slab of Si(100)-(2×1) with each dimer atom capped by one H and HCl subsequently added at an areal density of 1.7 nm⁻², recoil ejection of Cl from the surface, outermost Cl coordinated to 1 Si of the surface, one run after a 4.899 eV kick straight out along the normal, lateral cell area 1.18 nm², 0 K / r²SCAN molecular dynamics / Cl height change z(10.28 fs) − z(0) 0.51 Å / Cl height change z(22.79 fs) − z(0) 1.04 Å / Cl height change z(38.19 fs) − z(0) 1.56 Å / Cl height change z(55.79 fs) − z(0) 2.01 Å / Cl height change z(79.99 fs) − z(0) 2.51 Å / Cl height change z(108.59 fs) − z(0) 3.02 Å
clean W(110) + 4.7 Cl/nm², recoil ejection of Cl from the surface, outward normal impulse on an outermost chlorine atom bound to the surface via 3 tungsten neighbors, recoil energy 4.457 eV, one trajectory in a 0.85 nm² simulation cell at 0 K / r²SCAN molecular dynamics / Cl height change z(10.52 fs) − z(0) 0.50 Å / Cl height change z(23.13 fs) − z(0) 1.04 Å / Cl height change z(38.07 fs) − z(0) 1.57 Å / Cl height change z(52.86 fs) − z(0) 2.01 Å / Cl height change z(73.99 fs) − z(0) 2.54 Å / Cl height change z(98.76 fs) − z(0) 3.07 Å